Simulation summary

Q: What does HSE06 give for rhombohedral Sr₄HfO₆ (R3̄c, No. 167)?
A: The highest principal lattice thermal conductivity at 300 K from the Peierls–Boltzmann equation with the HSE06 hybrid functional is 3.38 W m⁻¹ K⁻¹.